Computed values

| crystal | space group | theory | interband ε$_{2}$ at 0.5 eV | interband ε$_{2}$ at 0.75 eV | interband ε$_{2}$ at 1 eV | interband ε$_{2}$ at 1.25 eV | interband ε$_{2}$ at 1.5 eV | interband ε$_{2}$ at 2 eV |
|---|---|---|---|---|---|---|---|---|
| Y6Ag5Al | Cmmm | r2SCAN | 77 | 47 | 27 | 16 | 12 | 10 |